glassy InGaZnO4, O atom (bonded to 2 In and 2 Zn; 3.97 Å from the defect) at interstitial H (charge +1; as a hydroxyl; nearest metals Zn at 2.3 Å, Zn at 2.3 Å, Zn at 2.5 Å, In at 2.6 Å and Ga at 2.9 Å) by LAK on r²SCAN geometries (remark: such values missed their lab check; a learned potential made the glass) -> NQCC C_Q for ¹⁷O 2.86 MHz